DFT results

Q: What does DFT-r2SCAN give for tetragonal Pt6Zn2N (P4/mmm) (with the lattice vectors of Ni6Zn2N)?
A: The average distance from each atom to its closest neighbor is 2.138 angstrom and the mean first-shell distance at the Pt site is 2.393 angstrom.

Task: estimate the DFT-r2SCAN result for tetragonal TiMoCN (P4mm) (with the lattice vectors of TiNbCN).
Answer: average distance from each atom to its closest neighbor 2.132 angstrom and mean bond length between the Mo site and its 6 nearest neighbours 2.189 angstrom

Q: What does DFT-r2SCAN give for monoclinic Ca2InSbO6 (C2/m) (under biaxial strain of +1.6% in the (100) plane, other dimensions fixed)?
A: The average distance from each atom to its closest neighbor is 2.087 angstrom, the shortest O nearest-neighbour distance is 1.998 angstrom and the first-shell O bond distance (max.) is 2.454 angstrom.

Q: What does DFT-r2SCAN give for AlAs (+4.5% [001]/[110] shear strain)?
A: The average distance from each atom to its closest neighbor is 2.437 angstrom, the shortest Al nearest-neighbour distance is 2.437 angstrom and the first-shell Al bond distance (max.) is 2.482 angstrom.

Q: What does DFT-r2SCAN give for Cu2CdSiS4 (Pmn21) (+1.5% uniaxial strain along [010], other dimensions held)?
A: The average distance from each atom to its closest neighbor is 2.239 angstrom, the shortest Cu nearest-neighbour distance is 2.303 angstrom and the first-shell Cu bond distance (max.) is 2.336 angstrom.

Task: estimate the DFT-r2SCAN result for Pd4Se (P-421c) (-3% biaxial strain in the (001) plane, other dimensions held).
Answer: average distance from each atom to its closest neighbor 2.416 angstrom, shortest Se nearest-neighbour distance 2.416 angstrom and first-shell Se bond distance (max.) 2.478 angstrom

Q: What does DFT-PBEsol give for orthorhombic Y3TaN4 (Cmmm) (with the lattice vectors of Sc3TaN4)?
A: The average distance from each atom to its closest neighbor is 2.154 angstrom and the mean bond length between the Y site and its 6 nearest neighbours is 2.247 angstrom.

Q: What does DFT-r2SCAN give for MnCu4In (F-43m) (+3% uniaxial strain along [110], other dimensions held)?
A: The average distance from each atom to its closest neighbor is 2.583 angstrom, the shortest In nearest-neighbour distance is 2.867 angstrom and the first-shell In bond distance (max.) is 3.043 angstrom.

Task: estimate the DFT-r2SCAN result for tetragonal Hf2WB2 (P4/mbm) (with the lattice vectors of Ta2WB2).
Answer: average distance from each atom to its closest neighbor 2.205 angstrom and mean bond length between the Hf site and its 6 nearest neighbours 2.449 angstrom

Task: estimate the DFT-r2SCAN result for Sr2Ga3Ge (Pmm2) (on the lattice of Sr2Al3Ge).
Answer: average distance from each atom to its closest neighbor 2.843 angstrom and mean bond length between the Ga site and its 3 nearest neighbours 2.531 angstrom

Task: estimate the DFT-r2SCAN result for hexagonal Ti3Ir2NiAl3 (P-62m) (under biaxial strain of +4.5% in the (0001) plane, other dimensions fixed).
Answer: average distance from each atom to its closest neighbor 2.620 angstrom, shortest Al nearest-neighbour distance 2.475 angstrom and first-shell Al bond distance (max.) 2.475 angstrom

Task: estimate the rVV10 result for monoclinic Sr4AgAs (P2/m) (with the lattice vectors of Ba4AgAs).
Answer: average distance from each atom to its closest neighbor 3.204 angstrom and mean bond length between the Sr site and its 3 nearest neighbours 3.254 angstrom

Task: estimate the r2SCAN+D3(BJ) result for tetradymite-type Bi2Te2Se (+3% [1-100] uniaxial strain, lateral dimensions fixed).
Answer: average distance from each atom to its closest neighbor 3.062 angstrom, shortest Te nearest-neighbour distance 3.051 angstrom and first-shell Te bond distance (max.) 3.069 angstrom

Task: estimate the DFT-r2SCAN result for α-cristobalite GeO2 (P41212) (under biaxial strain of +3% in the (110) plane, other dimensions fixed).
Answer: average distance from each atom to its closest neighbor 1.744 angstrom, shortest Ge nearest-neighbour distance 1.744 angstrom and first-shell Ge bond distance (max.) 1.747 angstrom

Q: What does DFT-PBEsol give for RbICl (P1) (on the lattice of KICl)?
A: The average distance from each atom to its closest neighbor is 2.947 angstrom and the mean first-shell distance at the Rb site is 3.523 angstrom.

Q: What does DFT-r2SCAN give for rhombohedral KScSe2 (R-3m) (with the lattice vectors of KScS2)?
A: The average distance from each atom to its closest neighbor is 2.766 angstrom and the mean bond length between the Se site and its 3 nearest neighbours is 2.663 angstrom.

Q: What does DFT-r2SCAN give for Hf2SiO (P63/mmc) (+1.5% biaxial strain in the (0001) plane, other dimensions held)?
A: The average distance from each atom to its closest neighbor is 2.442 angstrom, the shortest Si nearest-neighbour distance is 2.782 angstrom and the first-shell Si bond distance (max.) is 3.074 angstrom.

Q: What does r2SCAN+rVV10 give for trigonal GeBi4Te7 (P-3m1) (under biaxial strain of -3% in the (0001) plane, other dimensions fixed)?
A: The average distance from each atom to its closest neighbor is 3.018 angstrom, the shortest Te nearest-neighbour distance is 2.947 angstrom and the first-shell Te bond distance (max.) is 3.223 angstrom.

Task: estimate the DFT-r2SCAN result for orthorhombic CoGaS (Pmn21) (with the lattice vectors of IrGaS).
Answer: average distance from each atom to its closest neighbor 2.287 angstrom and mean bond length between the Co site and its 8 nearest neighbours 2.552 angstrom

Task: estimate the DFT-r2SCAN result for layered perovskite Sr2TiO4 (+3% [100]/[001] shear strain).
Answer: average distance from each atom to its closest neighbor 2.109 angstrom, shortest Ti nearest-neighbour distance 1.944 angstrom and first-shell Ti bond distance (max.) 1.987 angstrom

Task: estimate the DFT-r2SCAN result for monoclinic Zr2TaCN (C2) (with the lattice vectors of Zr2VCN).
Answer: average distance from each atom to its closest neighbor 2.160 angstrom and mean bond length between the Ta site and its 4 nearest neighbours 2.163 angstrom

Q: What does r2SCAN+D3(BJ) give for monoclinic In3GaTe2SeS (Cm) (+6.75% [001]/[010] shear strain)?
A: The average distance from each atom to its closest neighbor is 2.587 angstrom, the shortest Te nearest-neighbour distance is 2.664 angstrom and the first-shell Te bond distance (max.) is 2.838 angstrom.

Q: What does DFT-r2SCAN give for tetragonal Ta8In (I4/mmm) (with the lattice vectors of Ta8Al)?
A: The average distance from each atom to its closest neighbor is 2.821 angstrom and the mean bond length between the In site and its 8 nearest neighbours is 2.892 angstrom.

Q: What does DFT-r2SCAN give for 4H-ZnS (+4.5% [1-100]/[11-20] shear strain)?
A: The average distance from each atom to its closest neighbor is 2.326 angstrom, the shortest Zn nearest-neighbour distance is 2.326 angstrom and the first-shell Zn bond distance (max.) is 2.343 angstrom.

Q: What does DFT-r2SCAN give for orthorhombic K2Li2SnTe4 (Fmm2) (under biaxial strain of +3.6% in the (001) plane, other dimensions fixed)?
A: The average distance from each atom to its closest neighbor is 3.005 angstrom, the shortest Sn nearest-neighbour distance is 2.783 angstrom and the first-shell Sn bond distance (max.) is 2.791 angstrom.

Task: estimate the DFT-r2SCAN result for YTaGa (P4/nmm) (on the lattice of ScTaGa).
Answer: average distance from each atom to its closest neighbor 2.784 angstrom and mean bond length between the Y site and its 9 nearest neighbours 3.057 angstrom

Q: What does DFT-r2SCAN give for rutile RuO2 (+3.38% [100]/[001] shear strain)?
A: The average distance from each atom to its closest neighbor is 1.935 angstrom, the shortest O nearest-neighbour distance is 1.935 angstrom and the first-shell O bond distance (max.) is 1.993 angstrom.

Task: estimate the DFT-PBEsol result for Hf4InGa (C2/m) (on the lattice of Ti4InGa).
Answer: average distance from each atom to its closest neighbor 2.759 angstrom and mean bond length between the Hf site and its 12 nearest neighbours 2.890 angstrom

Q: What does DFT-PBEsol give for tetragonal EuIr2Ge2 (I4/mmm) (with the lattice vectors of CaIr2Ge2)?
A: The average distance from each atom to its closest neighbor is 2.596 angstrom and the mean bond length between the Eu site and its 16 nearest neighbours is 3.248 angstrom.

Task: estimate the DFT-r2SCAN result for ZrSi2C3 (Imm2) (on the lattice of TiSi2C3).
Answer: average distance from each atom to its closest neighbor 1.883 angstrom and mean bond length between the Zr site and its 4 nearest neighbours 2.143 angstrom

Task: estimate the DFT-r2SCAN result for tetragonal Pb2VO4 (I4/mmm) (with the lattice vectors of Ba2VO4).
Answer: average distance from each atom to its closest neighbor 2.130 angstrom and mean bond length between the Pb site and its 9 nearest neighbours 2.779 angstrom

Q: What does DFT-r2SCAN give for trigonal Mg2TiO4 (P-3m1) (+4.5% [1-100]/[0001] shear strain)?
A: The average distance from each atom to its closest neighbor is 1.883 angstrom, the shortest Mg nearest-neighbour distance is 1.981 angstrom and the first-shell Mg bond distance (max.) is 2.273 angstrom.